Calculated properties

We ran r²SCAN on the (10-10) surface of Hf3Pd2In3 (space group P-62m) (19.3 Å film) and found that its work function is 4.18 eV.

When a (001) surface slab of Ag₄Cu (parent-cubic {111} orientation, thickness of about 9 Å, with replacement of the outermost silver by lithium) is calculated with r²SCAN, the work function is 3.54 eV.

We ran r2SCAN+rVV10 on a Ti₂CuH₂(100) slab (space group I4/mmm) (t_film = 9.3 Å) and found that its work function is 3.93 eV.

When an Y₂PdGa(110) slab (space group P4/mmm) (t_film = 12.4 Å) is calculated with PBEsol, the work function is 3.46 eV.

We ran r²SCAN on a (112̄0) surface slab of NiSn (t ≈ 14 Å, outermost Sn atoms replaced with Sb) and found that its work function is 4.76 eV.

We ran rev-vdW-DF2 on a BaSbAs(112̄0) slab (space group P3m1) (t_film = 12.0 Å) and found that its work function is 3.27 eV.

When a WRh₂(001) slab (space group I4₁/amd) (t_film = 11.5 Å) is calculated with rev-vdW-DF2, the work function is 5.14 eV.

We ran HSE06 on the (110) surface of NbWMo (space group I4mm) (11.2 Å film) and found that its work function is 4.59 eV.

We ran PBEsol on a (100) film of Mg6AuGa (about 7 Å thick ({110} on the underlying tetragonal axes)) and found that its work function is 3.88 eV.

We ran r²SCAN on a Hf₃Zr₂C₂N₃(110) slab (space group I4mm) (t_film = 9.1 Å) and found that its work function is 2.53 eV.

When a (100) film of Rh2Ge (about 11 Å thick, with Co for the outermost Rh) is calculated with optB86b-vdW, the work function is 4.58 eV.

When a Ba₂ZnSn(110) slab (space group Fm3̄m) (t_film = 8.7 Å) is calculated with TM (remark: doubtful), the work function is 2.86 eV.

We ran LDA on the (100) surface of Ti6Ni2N (space group C2/m) (15.1 Å film) and found that its work function is 4.56 eV.

When an Ir₅Rh(110) slab (space group Amm2) (t_film = 4.6 Å) is calculated with PBEsol, the work function is 5.37 eV.

When a RuCo₂PtAl₄(112̄0) slab (space group R3̄m) (t_film = 4.1 Å) is calculated with HSE06 (remark: doubtful), the work function is 4.62 eV.

We ran r²SCAN on the (010) surface of Zr2CoGe2 (space group C2/m) (3.9 Å film) and found that its work function is 4.33 eV.

We ran r²SCAN on a (101̄0) surface slab of Sc₃Ir₂In₃ (slab thickness of about 13 Å, indexed in the ordered cell, Sc atoms nearest the surface replaced with Hf) and found that its work function is 3.90 eV.

We ran PBEsol+D3(BJ) on a CsSnBi(101̄0) slab (space group P6₃mc) (t_film = 7.9 Å) and found that its work function is 3.18 eV.

When a V₂Mo(110) slab (space group I4/mmm) (t_film = 10.6 Å) is calculated with mBEEF, the work function is 4.71 eV.

We ran LDA on the (110) surface of MgScGa (space group F-43m) (6.8 Å film) and found that its work function is 4.04 eV.

We ran LDA on Sb substituting for Se (site 4 of 6) in a sheet of PdZrWSe6 (1 in 18) (remark: doubtful) and found that its work function is 5.58 eV.

When a LaYAgAl(110) slab (space group P4mm) (t_film = 5.0 Å) is calculated with r2SCAN+SOC, the work function is 2.97 eV.

When the (110) surface of MoCu5 (space group P4/mmm) (9.0 Å film) is calculated with HSE06, the work function is 4.19 eV.

When the (110) surface of CrMnAl2 (space group P4mm) (4.1 Å film) is calculated with HSEsol (remark: doubtful), the work function is 4.15 eV.

We ran HISS on a HfPdNiAl(101̄0) slab (space group P3̄m1) (t_film = 10.8 Å) and found that its work function is 3.84 eV.

When a Ru₂Ni(001) slab (space group Cmcm) (t_film = 8.4 Å) is calculated with PBEsol, the work function is 5.22 eV.

When a Nb₂RhAu₂(010) slab (space group Immm) (t_film = 8.0 Å) is calculated with r²SCAN, the work function is 4.53 eV.

We ran r²SCAN on a Co₈Si(110) slab (space group I4/mmm) (t_film = 15.6 Å) and found that its work function is 4.36 eV.

We ran PBEsol on the (10-10) surface of Mg3RhPt2In3 (space group P-62m) (6.7 Å film) and found that its work function is 4.19 eV.

We ran LDA on Bi(Sn) in a sheet of SnGeSe₄ (1 in every 4 substituted) and found that its work function is 6.08 eV.

We ran HSE06 on the (100) surface of Ca3Mg2Al7 (space group C2/m) (13.8 Å film) and found that its work function is 3.39 eV.

When a Cu₃In(0001) slab (space group P6₃/mmc) (t_film = 10.7 Å) is calculated with MS-PBEl (remark: doubtful), the work function is 4.54 eV.